Computed values

- InAs:Ge (F-43m, N_Ge = 2.8×10²⁰ cm⁻³, 1.56% of As sites), periodic array of neutral dopants, at the undoped r2SCAN+rVV10 lattice, no spin-orbit coupling: LAK on r²SCAN geometries (remark: not checked against measurements) rigid-band Fermi energy measured downward from the valence band edge of the dopant-free host at matched hole density 0.111 eV, electronic density of states at EF from the undoped band structure, held rigid with the same number of valence band holes 3.8e+21 per eV per cm³
- 2H-WS2:P (P63/mmc, [P] = 7.7×10²⁰ cm⁻³, 2.08% of S sites), bulk layered crystal, periodic array of neutral dopants, at the undoped r2SCAN+rVV10 lattice, no spin-orbit coupling: LAK on r²SCAN+rVV10 geometries (remark: not checked against measurements) valence band maximum relative to the Fermi level in the undoped crystal with the same hole density and a uniform neutralising background 0.437 eV
- heavily B-doped 4H-SiC (P6_3mc) with 2.08% substitution on the Si sublattice (1.0×10²¹ cm⁻³), periodic array of neutral dopants, site beside 4 C (hexagonal), at the undoped r2SCAN lattice, site symmetry 3m, no spin-orbit coupling: HSE06 on r²SCAN geometries (remark: not checked against measurements; another form is close in energy, and other methods may prefer it) penetration of the Fermi level into the valence band 0.178 eV, energy difference between the conduction band edge and the Fermi level (Ec − EF) 3.232 eV
- GaAs:Zn (F-43m, N_Zn = 6.9×10²⁰ cm⁻³, 3.12% of Ga sites), periodic array of neutral dopants, at the undoped r2SCAN lattice, no spin-orbit coupling: HSE06 on r²SCAN geometries (remark: not checked against measurements) penetration of the Fermi level into the valence band 0.226 eV, energy difference between the conduction band edge and the Fermi level (Ec − EF) 1.496 eV
- SiGe:Al (F-43m, N_Al = 2.2×10²⁰ cm⁻³, 0.926% of Ge sites), ordered alloy, periodic array of neutral dopants, at the undoped r2SCAN lattice, no spin-orbit coupling: r²SCAN (remark: not checked against measurements) valence band maximum relative to the Fermi level in the undoped crystal with the same hole density and a uniform neutralising background 0.137 eV
- SiGe:Ga (F-43m, N_Ga = 2.2×10²⁰ cm⁻³, 0.926% of Ge sites), ordered alloy, periodic array of neutral dopants, at the undoped r2SCAN lattice, no spin-orbit coupling: r²SCAN (remark: not checked against measurements) penetration of the Fermi level into the valence band 0.133 eV, energy difference between the conduction band edge and the Fermi level (Ec − EF) 0.884 eV
- GaAs:Mg (F-43m, N_Mg = 6.9×10²⁰ cm⁻³, 3.12% of Ga sites), periodic array of neutral dopants, at the undoped r2SCAN lattice, no spin-orbit coupling: TASK on r²SCAN geometries (remark: not checked against measurements) penetration of the Fermi level into the valence band 0.221 eV, energy difference between the conduction band edge and the Fermi level (Ec − EF) 1.781 eV
- 2H-MoSe2:V (P63/mmc, [V] = 3.2×10²⁰ cm⁻³, 2% of Mo sites), bulk layered crystal, periodic array of neutral dopants, at the undoped r2SCAN+rVV10 lattice, no spin-orbit coupling: r²SCAN on r²SCAN+rVV10 geometries (remark: not checked against measurements) valence band maximum relative to the Fermi level in the undoped crystal with the same hole density and a uniform neutralising background 0.179 eV
- 2H-MoTe2 (P63/mmc) with Ta on 12.5% of the Mo sites (1.6×10²¹ cm⁻³), bulk layered crystal, periodic array of neutral dopants, at the undoped r2SCAN+rVV10 lattice, no spin-orbit coupling: LAK on r²SCAN+rVV10 geometries (remark: not checked against measurements; the sampled k-points may miss some valleys) valence band maximum relative to the Fermi level in the undoped crystal with the same hole density and a uniform neutralising background 0.226 eV
- Si3Ge (P-4m2) with Al on 4.17% of the Si sites (1.5×10²¹ cm⁻³), ordered alloy, periodic array of neutral dopants, site beside 2 Si and 2 Ge, at the undoped r2SCAN lattice, site symmetry mm2, no spin-orbit coupling: HSE06 on r²SCAN geometries (remark: not checked against measurements; another form is close in energy, and other methods may prefer it) rigid-band Fermi energy measured downward from the valence band edge of the dopant-free host at matched hole density 0.423 eV, electronic density of states at EF from the undoped band structure, held rigid with the same number of valence band holes 5.9e+21 per eV per cm³